- NbO2 [I41/amd, no. 141]: PBEsol, harmonic lowest Γ-point optical phonon frequency (PBEsol, negative if imaginary) 177 cm^-1, highest Γ-point phonon frequency without LO-TO splitting (PBEsol) 550 cm^-1, min ωph(q) over cell-doubling q (PBEsol, < 0 if imaginary) -126 cm^-1, PBEsol frequency of the most unstable phonon mode (negative, or 0 if no mode is unstable) -126 cm^-1, highest phonon frequency calculated with PBEsol 701 cm^-1
- KSi2N3 [Cmc21, no. 36]: r2SCAN electron effective mass m* 0.67 m₀
- Cu3TeS2 [P3m1, no. 156]: r2SCAN E_f -0.12 eV per atom
- Bi2InS4Cl [C2/m, no. 12]: optB86b-vdW density 6.21 g/cm3, formation energy ΔEcp relative to the most competing phases -21 meV/atom
- V2O5 [Cc, no. 9]: r2SCAN, of the electrons alone, at long wavelengths index of refraction (n) 2.278, optical anisotropy Δn 0.436; vs expt.: V2O5 (Pmmn): refractive index 2.42
- Hf3PdPt2Sn3 [P3m1, no. 156]: HSE06 calculated energy gap 1.00 eV
- SbAs3S6 [Pc, no. 7]: r2SCAN+rVV10 E_f -0.20 eV per atom
- LiBaLuSe3 [Cmcm, no. 63]: r2SCAN+rVV10 density 6.07 g/cm3, formation energy ΔEcp relative to the most competing phases -19 meV/atom, cohesive energy 4.85 eV per atom
- rutile HfO2, temperature: 300: PET-MAD lattice thermal conductivity along the most conductive direction at 300 K from the Boltzmann transport equation with a machine-learned potential 31.24 W/(m K), lowest principal lattice thermal conductivity (LTC) at 300 K from a phonon BTE calculation with a machine learning potential (MLP) 21.91 W/(m K), lattice thermal conductivity anisotropy ratio κ_max/κ_min at 300 K (BTE, machine-learned potential) 1.43, κL,avg (300 K, isotopically pure, BTE, MLIP) 25.17 W/(m K), mean frequency-normalised phonon linewidth at 300 K from MLIP-based Boltzmann transport 1.4 %, phonon mean-free-path at a normalised accumulated thermal conductivity of 0.5 at 300 K (Peierls–Boltzmann equation, ML interatomic potential) 41.0 nm
- NbP3 [Pnma]: r2SCAN density 4.71 g/cm3, formation energy ΔEcp relative to the most competing phases 53 meV/atom, cohesive energy 4.67 eV per atom, electronic density of states at the Fermi level N(EF) 0.29 per eV per atom
- Sr3TeO6 [R-3]: r2SCAN calculated energy gap 4.11 eV
- Cu6Sb [P4/mmm, no. 123]: r2SCAN total magnetic moment per atom 0.00 μB per atom
- Li2FeInO4 [Amm2, no. 38]: r2SCAN mean atomic volume 11.8 A^3/atom
- S2I2 [Aea2, no. 41]: r2SCAN high-frequency dielectric constant 6.42, lowest Γ-point optical vibrational wavenumber 31 cm^-1, highest Γ-point phonon frequency including LO–TO splitting 498 cm^-1, mean infrared-active phonon frequency 46 cm^-1
- PrMgAu2 [P63/mmc, no. 194]: a learned potential, Reuss's bound at 300 K, on a structure that the potential relaxed and DFT didn't KR (300 K, MLIP) 85.5 GPa
- LiFe2Rh2P12 [C2/m, no. 12]: r2SCAN E_f -0.54 eV per atom